Computed values

Crystal	Space group	Case	Functional	Calculated band gap [eV]
SrBiSbO6	P312	at 10 GPa	PBEsol	1.9